crystal	symmetry	method	result	lab value
PbSnF6	R-3	DFT (r2SCAN)	electronic permittivity by r2SCAN 2.81	-
CsGeI3	Pmn2_1	r²SCAN with spin-orbit coupling	band gap with spin-orbit coupling in r2SCAN 0.78 eV	CsGeI3 (R3m): band gap 1.6 eV
CuPt3B	R3c	a learned potential, on a structure that the potential relaxed and DFT didn't	volume by a learned potential, on a structure that it relaxed and DFT didn't 13.13 Å³ per atom; formation energy by a learned potential, on a structure that it relaxed and DFT didn't -0.115 eV per atom; energy above rivals by a learned potential, on a structure that it relaxed and DFT didn't 74 meV per atom	-
Pd5Th	P-62m	isotropic Eliashberg theory in PBEsol	superconducting temperature by isotropic Eliashberg theory 0.0 K	-